{"formula": "TiIrO4", "sg": "#65", "case": "Rh incorporated on the Ir sublattice, 1 of 4 replaced", "xc": "vdW-DF-cx", "density of states within about 0.4 eV of the Fermi level [states/eV per atom]": 0.357}
{"formula": "HfZr2CN2", "sg": "#164", "case": "B incorporated on the C sublattice, 1 of 4 replaced", "xc": "r²SCAN", "density of states within about 0.4 eV of the Fermi level [states/eV per atom]": 0.259}
{"formula": "LiBeAs(100) surface", "sg": "#129", "case": "7.5 Å slab", "xc": "AM05", "calculated smallest direct gap [eV]": 1.772}
{"formula": "TaSnSe4", "sg": "#164", "case": "As incorporated on the Se sublattice (next to 3 Sn), 1 of 16 replaced", "xc": "PBE+D3(BJ)", "density of states within about 0.4 eV of the Fermi level [states/eV per atom]": 0.387}
{"formula": "ZrTiSi2", "sg": "#26", "xc": "PBE", "lattice constant a [Å]": 3.728, "lattice constant b [Å]": 5.182, "lattice constant c [Å]": 6.813}
{"formula": "double perovskite Ba2NaOsO6", "case": "neutral vacant O site, 30-atom supercell, elemental reference states", "xc": "MACE-MPA-0 (machine-learned potential)", "defect formation energy [eV]": 2.92}
{"formula": "SnBiInTe4", "sg": "R3m", "case": "sheet, 1 layer", "xc": "PET-OMat-S (machine-learned potential)", "remark": "doubtful: it includes the strain energy of another functional's geometry", "energy of formation [eV per atom]": -0.25}
{"formula": "Al2PAs", "sg": "#8", "case": "Ga incorporated on the Al sublattice (next to 1 As and 3 P), -3.6% biaxial strain in the (11-20) plane (cubic {110}), 1 in 18 substituted", "xc": "PBEsol", "substitution energy [eV]": 0.34}